DFT results

* BaSb3 (C2/m, #12), Si substitutional on Sb (Si_Sb) (3-fold site), 1 in 24: MACE-MPA-0 (machine-learned potential) ΔE_sub 0.75 eV
* F2MnS2Sr2 (P-4m2, #115), Cr substitutional on Mn (Cr_Mn), 1 in 4: optB88-vdW (remark: doubtful: it includes the strain energy of another functional's geometry) ΔE_sub 0.85 eV
* RuSn2 (I4/mcm), Y substituting for Ru, 1 in 8: DFT-HSE06 ΔE_sub -0.10 eV
* monoclinic Ga2S3 (Cc), Pb substituting for Ga (site 2 of 2), 1 in 12: DFT-HSE06 (remark: doubtful: it includes the strain energy of another functional's geometry) ΔE_sub 2.37 eV
* Al5Ba4CaSn (P-6m2, #187), Bi substitutional on Sn (Bi_Sn), 1 in 4: DFT-r2SCAN (remark: doubtful) ΔE_sub -0.67 eV
* Ag4Al5 (C2/m, #12), Mg substitutional on Ag (Mg_Ag) (next to 5 Ag and 7 Al), 1 in 12: PET-OMat-S (machine-learned potential) ΔE_sub 0.05 eV
* α-elemental bismuth, substitutional Sr (Sr_Bi), 1 in 32: MACE-MPA-0 (machine-learned potential) ΔE_sub -1.00 eV
* HfN3Ti2 (P4/nmm, #129), C substitutional on N (C_N) (next to 6 Ti), 1 in 24: r²SCAN+rVV10 ΔE_sub 1.57 eV
* Cr3Ir (Pm-3n), Zn substituting for Ir, 1 in 8: DFT-PBEsol ΔE_sub 0.83 eV
* ζ-Cu10Sn3 (P6_3/m, #176), Li substitutional on Cu (Li_Cu) (site 1 of 4), 1 in 20: DFT-r2SCAN ΔE_sub -0.81 eV
* Sn4Sr3Zn2 (C2/m, #12), Al substitutional on Sn (Al_Sn) (3-fold site), 1 in 12: DFT-PBEsol ΔE_sub 0.75 eV
* ordered KLiS0.5Se0.5 (P4mm, #99), N substitutional on S (N_S), 1 in 4: DFT-r2SCAN ΔE_sub 5.26 eV
* Ca2SnO4 (Imma), Bi substituting for Sn, 1 in 4: DFT-PBEsol ΔE_sub 2.40 eV
* Ca4Pd3Sb8 (P-4m2, #115), Cd substitutional on Pd (Cd_Pd) (site 2 of 3), 1 in 6: PET-OMat-S (machine-learned potential) ΔE_sub 1.11 eV
* AlCY (Cmcm, #63), Zn substitutional on Al (Zn_Al), 1 in 12: r²SCAN+SOC (remark: doubtful: it includes the strain energy of another functional's geometry) ΔE_sub 0.66 eV
* B-type yttrium sesquioxide, Se substitutional on O (Se_O) (site 5 of 5), 1 in 18: DFT (LDA) (remark: doubtful: it includes the strain energy of another functional's geometry) ΔE_sub 5.08 eV
* HfN3Y2 (I4/mmm, #139), La substitutional on Y (La_Y), 1 in 10: optB88-vdW (remark: doubtful: it includes the strain energy of another functional's geometry) ΔE_sub 1.88 eV
* ReS6TaW, Cl substitutional on S (Cl_S) (next to 1 Re and 2 W) in a sheet, 1 in 30: DFT-HSE06 ΔE_sub 1.32 eV
* famatinite Cu3SbS4 (I-42m), Ga substituting for Cu (site 2 of 2), 1 in 12: SOGGA (remark: doubtful: it includes the strain energy of another functional's geometry) ΔE_sub -0.28 eV
* La5SnZn2 (I4/mcm, #140), Cu substitutional on Zn (Cu_Zn), 1 in 8: WC (remark: doubtful: it includes the strain energy of another functional's geometry) ΔE_sub 0.43 eV
* L21 AlCu2Ti, Zn substitutional on Ti (Zn_Ti), 1 in 8: DFT-r2SCAN ΔE_sub 1.06 eV
* InSSeZr (R3m, #160), W substitutional on Zr (W_Zr), 1 in 7: DFT-r2SCAN (remark: doubtful: it includes the strain energy of another functional's geometry) ΔE_sub 3.55 eV
* AuBaGeZn2 (I4mm, #107), In substitutional on Au (In_Au), 1 in 5: DFT (LDA) (remark: doubtful: it includes the strain energy of another functional's geometry) ΔE_sub 0.52 eV
* YCo2In (Pmma), Cd substituting for In, 1 in 8: DFT-HSE06 (remark: doubtful: it includes the strain energy of another functional's geometry) ΔE_sub 0.20 eV